Calculated properties

Formula, Symmetry, Method, Result
Ba2Bi2O2S3, C2/m, r²SCAN+rVV10, electron effective mass 0.47 m_0
C3 Cs1 Mn1 N3, #225, HSE06, calculated direct band gap 1.80 eV
Ru1 S6 V3, #2, r2SCAN, NN V–S separation 2.35 Å; NN Ru–S separation 2.38 Å
Cr3 In1 Mn2 Se8, #166, r2SCAN, E_VBM − E_VBM(opposite spin) 0.89 eV; energy of the other spin channel's band edge above the conduction band minimum 0.14 eV
K1 O10 P3 Th1, #19, r2SCAN, DOS effective mass m_d* of the conduction band 35 m_0; effective density of states for electrons at T = 300 K 5.2e+21 cm^-3; ΔE to next CB 0.00 eV; effective mass (holes) 9.5 m_0; valence band DOS mass 14 m_0; valence-band effective DOS at 300 K 1.3e+21 cm^-3
F1 P5 Y6, #12, r2SCAN, ρλ figure of merit along the worst transport axis 29.0 ×10⁻¹⁶ Ω m²
Ba1 P1 Rb1 S4, #62, r²SCAN+rVV10 shifted to the HSE06 gap, energy at which direct absorption first reaches 1 per micrometre 3.93 eV; calculated absorption onset relative to the band gap 0.67 eV; energy at which direct absorption first reaches 10 per micrometre 4.77 eV; direct optical absorption coefficient α at λ = 589 nm 0.00 per μm; ideal solar cell efficiency for a 0.5 μm thick absorber with direct absorption only 0.3 %
Mn4 V5 W1, #123, r2SCAN, NN V–Mn separation 2.57 Å; NN V–W separation 2.63 Å
Fe4Te3Se, C2, r²SCAN+rVV10, magnetic moment 0.0 μB/atom
Ba1 O6 Os1 Sc1, #149, r2SCAN, DOS at E_F with SOC 0.36 per eV per atom
YbPdGe2, Immm, r2SCAN, ρλ figure of merit along the worst transport axis 43.0 ×10⁻¹⁶ Ω m²
Ag1 Ca5 Mg4, #123, r2SCAN, shear modulus G 14.2 GPa; Young's modulus 36.4 GPa; Poisson's ratio ν 0.29; density 2.25 g/cc; bulk modulus −V(∂P/∂V) 28.6 GPa; universal anisotropy index A^U 2.6
BaMo3Se3, P63/m, r2SCAN, bulk elastic modulus 60 GPa
La1 Sb1 Zr1, #129, r²SCAN+rVV10, real part ε_1 of the complex permittivity for 633 nm light 4.5; imaginary part of the dielectric function at 633 nm 13
KSbO(OH)4, P-1, r2SCAN, electron effective mass 0.49 m_0
Cs2TlTiOF5, I4mm, r2SCAN, r2SCAN E_g w/o SOC 3.81 eV
C11H16Cl2N2O2Zn, P-1, r²SCAN+rVV10 shifted to the HSE06 gap, energy at which direct absorption first reaches 1 per micrometre 3.52 eV; calculated absorption onset relative to the band gap 0.02 eV; energy at which direct absorption first reaches 10 per micrometre 3.53 eV; direct optical absorption coefficient α at λ = 589 nm 0.00 per μm; ideal solar cell efficiency for a 0.5 μm thick absorber with direct absorption only 1.1 %
CuGa2, Fm-3m, r2SCAN, bare plasma frequency ω_pl 9.20 eV; RMS Fermi velocity 13.3 ×10⁵ m/s; ρ·λ 7.86 ×10⁻¹⁶ Ω m²
Co1 Cr1 Ti2, #225, r2SCAN, formation enthalpy -0.1 eV/atom
Pd1 Se5 Y7, #63, r²SCAN+rVV10, 4d-projected electron count per Y site in the occupied bands 2.1; occupied Y 4d band centre relative to E_F -3.02 eV; 4d-projected electron count per Pd site in the occupied bands 9.2; occupied Pd 4d band centre relative to E_F -3.30 eV; 4p-projected electron count per Se site in the occupied bands 4.6; occupied Se 4p band centre relative to E_F -5.13 eV
K5AlW6O22, C2, HSE06, calculated energy band gap 5.2 eV
CaBiCoO5, P21/c, r²SCAN+U, 6s-projected electron count per Bi site in the occupied bands 1.0; Bi 6s-band center vs. VBM (occupied states) -8.96 eV; 6p-projected electron count per Bi site in the occupied bands 1.1; Bi 6p-band center vs. VBM (occupied states) -4.04 eV; 3d-projected electron count per Co site in the occupied bands 6.8; Co 3d-band center vs. VBM (occupied states) -4.33 eV
Ca2 Ge1 Se4 Sn1, #10, r²SCAN+rVV10, energy spacing of the two uppermost valence bands 1.03 eV
Fe1 Ir4 Ti1 Zn2, #123, r2SCAN, interband ε_2 at 3 eV 28; interband ε_2 at 5 eV 9.4
Ca2MnTaO6, P-1, r²SCAN+U, stiffness matrix element C24 -20.3 GPa; stiffness matrix element C25 12.1 GPa; stiffness matrix element C26 -14.7 GPa; stiffness matrix element C34 -6.4 GPa; stiffness matrix element C35 10.4 GPa; stiffness matrix element C36 -0.5 GPa
Fe6 In6 Y1, #71, r2SCAN, bare plasma frequency ω_pl 3.39 eV; RMS Fermi velocity 3.53 ×10⁵ m/s; ρ·λ 19.2 ×10⁻¹⁶ Ω m²; min. plasma freq. 3.11 eV; maximum plasma frequency 3.76 eV; resistivity–mean free path product along the best axis 15.1 ×10⁻¹⁶ Ω m²
Ba1 Ge2 Pt1 Si1, #107, r2SCAN, formation enthalpy -0.7 eV/atom
P1 Te5 Y6, #12, r²SCAN+rVV10, stiffness matrix element C46 17.9 GPa
Au4 Ba1, #139, r2SCAN, shortest Au–Au bond length 2.64 Å; NN Ba–Au separation 3.54 Å
C14H10F2N2O2, #14, r²SCAN+rVV10 shifted to the HSE06 gap, energy at which direct absorption first reaches 1 per micrometre 3.78 eV; calculated absorption onset relative to the band gap 0.00 eV; energy at which direct absorption first reaches 10 per micrometre 3.90 eV; direct optical absorption coefficient α at λ = 589 nm 0.00 per μm; ideal solar cell efficiency for a 0.5 μm thick absorber with direct absorption only 0.3 %
K2 P2 Sn1, #72, r²SCAN+rVV10, potassium electric field gradient (V_zz) 2.28 ×10²¹ V/m²; asymmetry parameter η of the K EFG tensor 0.89; magnitude of the K quadrupole coupling constant 3.33 MHz; highest-frequency K NQR line 1.87 MHz; tin electric field gradient (V_zz) -1.59 ×10²¹ V/m²; asymmetry parameter η of the Sn EFG tensor 0.46
Ba1 Bi2 Pd1 Rh1, #11, r²SCAN+rVV10, 6s-projected electron count per Bi site in the occupied bands 1.7; occupied Bi 6s band centre relative to E_F -11.16 eV; 6p-projected electron count per Bi site in the occupied bands 3.6; occupied Bi 6p band centre relative to E_F -3.00 eV